First-principles data

the 180° domain wall on (11-20) in wurtzite ZnO, the armchair inversion boundary, at +4% biaxial strain across the polar axis by r2SCAN+rVV10 (remark: not checked against measurements) -> wall energy 148.6 mJ/m², barrier for the whole wall to move one step 64.7 mJ/m², field that removes the barrier for the whole wall to move at 0 K 8.9 MV/cm, change in polarization across the wall 133.6 μC/cm²
low-k organosilicate glass (SiCOH) with a 1:1 CH3:Si ratio (Si₂₂C₂₂O₃₃H₆₆ supercell), reaction Si-O + H2 → Si-H + H-O of one molecule with one Si-O bond, at one 1.64 Å bond picked for a low transition state, with the attacked Si bonded to 2 O and 2 C, and the leaving O to 2 Si at an angle of 137° to the bond by PBE0-D3(BJ) on r2SCAN+rVV10 geometries (remark: barely checked against measurements; the glass is a bond-switching model; probably about 0.2 eV too low, to judge by coupled cluster on molecules) -> transition-state energy (relative to the free gas and the empty glass) 2.42 eV, activation barrier (from the molecule's lowest state beside the bond) 2.45 eV
low quartz (SiO₂), carbon-tin pair (C_O–Sn_Si), charge -1, spin 1/2, about C1 symmetry, nucleus: O with 2 Si at 1.60 to 1.61 Å, 2.86 Å from the atom with the most spin by r2SCAN on HSE06 geometries -> quadrupole coupling eQVzz/h of ¹⁷O -5.52 MHz, net spin on the atom (in its Voronoi cell) 0.013 electrons
antipolar Pbca-HfO₂ with 6.25% of the host cations replaced by cerium, clamped to the polar phase's (001) plane at -3% biaxial strain, in its own lowest orientation, one quasi-random Hf30Ce2O64 cell by HSE06 on r2SCAN+rVV10 geometries (remark: not checked against measurements) -> energy relative to the polar Pca21 film -93.5 meV per formula unit
Zr (space group P6₃/mmc, No. 194), deformation-type intrinsic stacking fault (I2) on (0001), under 2% compressive biaxial strain in the plane by r²SCAN (remark: not checked against measurements) -> fault energy 268 mJ/m²
gaseous CH3N(CH3)CH2CHNCH3, 10 Pa in 100 Pa of N2 by unimolecular rate theory on ωB97M(2)//PBE0-D3(BJ) (remark: the same calculation in ωB97M-V missed its lab check on main-group rates; faster routes may be missing) -> log10 of an upper bound on the total one-step unimolecular decomposition rate in s⁻¹ (100 °C) -20.4, log10 of an upper bound on the total one-step unimolecular decomposition rate in s⁻¹ (200 °C) -11.9, log10 of an upper bound on the total one-step unimolecular decomposition rate in s⁻¹ (300 °C) -6.3, log10 of an upper bound on the total one-step unimolecular decomposition rate in s⁻¹ (400 °C) -2.4, temperature at which an upper bound on the total one-step unimolecular decomposition rate reaches 0.01 s⁻¹ 410 °C
TiN(111), with a full layer of O in the places of the next N, after adsorbing 19.4 Cl per nm², reaction HCl(g) → Cl(surface) + 1/2 H2(g), 0.93 nm² cell by r2SCAN+rVV10 (remark: not checked against measurements; a rebuilt layer, which a real surface needn't reach) -> mean reaction energy (from zero up to this coverage) -0.34 eV
bare Al(111) surface, O atom (bonded to H and C, and to Al of the surface) of intact adsorbed EtOH, coverage 0.91 per nm² by r2SCAN+rVV10 -> bond length O-H 0.97 Å, bond length O-C 1.46 Å, bond length O-Al (to the surface) 2.02 Å, height above the adsorbate-free surface's top heavy atom 2.3 Å